First-principles data

Within DFT-r2SCAN, RbNdW<sub>2</sub>O<sub>8</sub> in C2/c is found to have an ε<sub>s</sub> of 12. AuInS in P2<sub>1</sub>/c was studied in DFT-r2SCAN, where its ε<sub>s</sub> equals 19. Within DFT-r2SCAN, Ba<sub>3</sub>Ca<sub>2</sub>Ge<sub>2</sub>N<sub>6</sub> in C2/c is found to have an ε<sub>s</sub> of 20. Nd<sub>5</sub>As<sub>2</sub>O<sub>10</sub>Cl in C2/m was studied in DFT-r2SCAN, where its ε<sub>s</sub> equals 22. BaSrZn2O2Te2 in P3m1 was studied in DFT-r2SCAN, where its ε<sub>s</sub> equals 11. CuZnNiF6 in P42nm was studied in r²SCAN+U and HSE06, where its ε<sub>s</sub> equals 6. Within r²SCAN and r²SCAN+rVV10, BaLaAgTe<sub>3</sub> in Cmcm is found to have an ε<sub>s</sub> of 15. In the lab, Ba2InTaO6 (Fm-3m) shows a static permittivity of 37.2 (ceramic, microwave frequency). barium indium tantalate (Ba<sub>2</sub>InTaO<sub>6</sub>) in Fm-3m was studied in DFT-r2SCAN, where its ε<sub>s</sub> equals 26. Within DFT-r2SCAN, SrCaLaSbO6 in Pc is found to have an ε<sub>s</sub> of 17. Ba<sub>2</sub>CrSnO<sub>6</sub> in I4/mmm was studied in r²SCAN+U and PBEsol+U, where its ε<sub>s</sub> equals 29. SrZnHf<sub>2</sub>N<sub>4</sub> in Cmcm was studied in DFT-r2SCAN, where its ε<sub>s</sub> equals 72. La2TeO6 in P212121 was studied in DFT-r2SCAN, where its ε<sub>s</sub> equals 14. Within r²SCAN and HSE06, SrCu3Zr4O12 in Im-3 is found to have an ε<sub>s</sub> of 25. α-Li<sub>3</sub>CrF<sub>6</sub> was studied in r²SCAN+U and HSE06, where its ε<sub>s</sub> equals 7. Ti<sub>2</sub>Ni<sub>2</sub>GaBi in I-42d was studied in DFT-r2SCAN, where its ε<sub>s</sub> equals 30. Within r²SCAN and r²SCAN+rVV10, Ba<sub>3</sub>InS<sub>4</sub>Cl in I4/mcm is found to have an ε<sub>s</sub> of 17.